DFT results

ωB97M-V/SMD//B3LYP-D4 with no outer waters predicts that aqueous [Hf(CO3)(OH)2(H2O)3] (pentagonal bipyramidal, singlet, ligand bound by 2 O; ligand, in any protonation state: carbonate) has a lowest Wiberg bond order from Hf to the ligand's O of 0.48, a highest Wiberg bond order from Hf to the ligand's O of 0.49, a minimum hafnium–hydroxide Wiberg bond index of 0.81, a maximum hafnium–hydroxide bond order (Wiberg) of 0.82, a lowest Wiberg index between hafnium and an aqua ligand of 0.31 and a max. WBI(Hf–OH2) of 0.35.